First-principles data

HSE06 on r²SCAN geometries gives β-Ga2O3 (C2/m) with I on 2.78% of the O sites (1.6×10²¹ cm⁻³) (periodic array of neutral dopants, site beside 3 Ga (1 of them tetrahedral), at the undoped r2SCAN lattice, no spin-orbit coupling) (remark: not checked against measurements) a theoretical intrinsic band gap of the host material of 4.149 eV. HSE06 (partly with r²SCAN force constants) + T-matrix and Boltzmann transport predicts that the W_Ga defect in zinc-blende gallium arsenide (charge +1, 2 unpaired electrons, no free-carrier scattering, 1e20 defects/cm³) (remark: the same calculation in r2SCAN missed its lab check on dopants that give free carriers; the defect's scattering is probably a little low; leaves out scattering by the defect's spin or reorientation) has a lattice thermal conductivity κ_L at 300 K including only the force-constant perturbation of the defect of 35.6 W/m·K. B3LYP-D4/C-PCM gives the second transition state in the aqueous cleavage of the Hf-O bond of Hf(OH)3-OZr(OH)3 (a cluster model of doped or mixed HfO2) by H2O2 (keeping its O-O bond) (3 further explicit waters, etchant at 1 mol/L, a path on which the metal first binds the new group; at this point: H transfer) an interatomic distance r(Hf-O) for the bond to the departing group of 2.180 Å and an imaginary frequency (absolute value) of 460 1/cm. PBE0-D3(BJ)//ωB97X-D3(BJ) predicts that the appearance of F⁺ from gaseous AsFBr2 under electron impact (co-products: AsBr2 + 2 e⁻) (remark: not checked against measurements) has a thermochemical threshold at 0 K of 21.72 eV.